Computed values

According to EAM (force field), Pt7Cu5 (P4mm) has a B$_{0}$ of 202 GPa.

According to r2SCAN, a Sc atom occupying a Sr lattice site in SrCu$_{2}$O$_{3}$ (Cmmm) (site fraction 1/9) has a unit cell dimension a of 3.936 Å, a unit-cell edge length b of 11.41 Å, a cell length c of 3.443 Å, a mean dopant-site bond length (CN = 8) of 2.346 Å and a change in cell volume per atom of -2.312 %.

According to PET-MAD-S 1.6 (machine-learned potential), Rb$_{2}$PdF$_{3}$Cl (Amm2) has a lowest zone-center optical phonon frequency (negative if imaginary) of 67.76 1/cm.

At the HSE12s level, luzonite Cu$_{3}$AsS$_{4}$ shows an average DOS within approximately ±0.4 eV of the Fermi level of 0.001 states/eV per atom.

At the r2SCAN level, Ta$_{3}$Mo(001) (Imma) (film thickness 9.2 Å) (remark: doubtful) shows an average DOS within approximately ±0.2 eV of the Fermi level of 1.112 states/eV per atom.

At the HSE06 level, C substituting for N (site 2 of 2) in Ti4ZnN3 (P63/mmc) (16.7% C) shows an average DOS within approximately ±0.4 eV of the Fermi level of 0.366 states/eV per atom.

At the PBEsol level, a neutral missing Ge atom (next to 2 Ge and 8 Mo) in Ti$_{2}$Mo$_{8}$Ge$_{3}$Si$_{3}$ (P1) (periodic cell with 32 atoms) (remark: doubtful: it relaxed to a cell whose proportions differ from the given one's by over 8%) shows an average DOS within approximately ±0.4 eV of the Fermi level of 0.577 states/eV per atom.

According to r2SCAN, F substituting for O (site 2 of 3) in HgZn3O4 (Pmn21) (1 in 16) (remark: doubtful) has a substitution energy of -1.07 eV.